Si(nPr)(OMe)3 adsorbed on amorphous SiO2 with 4.1 OH per nm², coverage 0.69 per nm², intact by ωB97M-V//r2SCAN+rVV10 (remark: the same calculation in r2SCAN+rVV10 missed its lab check; one small patch, and a learned potential made the glass; the surface is metastable, as it has a lower form) → adsorption energy (negative if bound) -1.47 eV